Computed values

[HSE06] Ba2MgAg3Sn4 (C222), Al atom occupying a Sn lattice site (site 1 of 3), 1 out of 12: substitution energy E_sub = 0.37 eV
[N12] Ga6P5As (P31m), Sn atom occupying a P lattice site (site 2 of 2), 1 out of 15: substitution energy E_sub = 2.37 eV
[PET-OMat-S (machine-learned potential)] rock-salt ScN (Fm-3m), Ca substituting for Sc, 1 in 27: substitution energy E_sub = 3.18 eV
[PBEsol] ordered Ta0.5Nb0.5As0.125P0.875 (Cm), Zr atom occupying a Ta lattice site (site 2 of 4), 1 out of 8: substitution energy E_sub = -0.38 eV
[WC] stannite Cu2HgSnTe4, Zn atom occupying a Hg lattice site, 1 out of 4 (remark: doubtful: it includes the strain energy of another functional's geometry): substitution energy E_sub = -0.11 eV
[r2SCAN+D4] Mg3Cd2ZnS6 (P3m1), Ga atom occupying a Zn lattice site, 1 out of 4: substitution energy E_sub = 1.45 eV
[MACE-MPA-0 (machine-learned potential)] Ni3Pb2S2 (R-3m), Ga substituting for Ni, 1 in 12: substitution energy E_sub = 1.43 eV
[PBEsol] Bi2Si3O9 (P6_3/m), Gd atom occupying a Bi lattice site, 1 out of 4: substitution energy E_sub = -5.53 eV
[rev-vdW-DF2] ordered PtSe1.2Te0.8 (P3m1), S atom occupying a Se lattice site (site 4 of 6), 1 out of 18 (remark: doubtful: it includes the strain energy of another functional's geometry): substitution energy E_sub = -0.09 eV
[PET-OMat-S (machine-learned potential)] La4Pt3Ni (Pmm2), Pd atom occupying a Ni lattice site, 1 out of 4: substitution energy E_sub = -1.06 eV
[PBEsol] In2MnTeO8 (Cmmm), Cd substituting for In, 1 in 4: substitution energy E_sub = 2.38 eV
[r2SCAN+rVV10] TaSe3 (P21/m), Pt substituting for Ta (site 2 of 2), 1 in 8: substitution energy E_sub = 3.36 eV
[PBEsol] platinum monoboride (PtB) (R-3m), Ni atom occupying a Pt lattice site, 1 out of 14: substitution energy E_sub = 0.20 eV
[PET-OMat-S (machine-learned potential)] Ag2CdGeS4 (Pna2_1), Zn atom occupying a Cd lattice site, 1 out of 4: substitution energy E_sub = -0.25 eV
[MACE-MPA-0 (machine-learned potential)] Ca3La3Pd4 (C2), Li atom occupying a Pd lattice site (site 1 of 3), 1 out of 12: substitution energy E_sub = 1.84 eV
[HSE06] In7GaP6As2 (P3m1), Pb substituting for In (site 7 of 7), 1 in 21 (remark: doubtful): substitution energy E_sub = 1.77 eV